BaWN₃ (010) in #12 (d_slab = 7.7 Å) was studied in HSE06, where its calculated smallest direct gap equals 1.864 eV.
The (100) surface of BaInAlTe4 in P4/nbm (12.8 Å film) was studied in HSE06, where its calculated smallest direct gap equals 2.127 eV.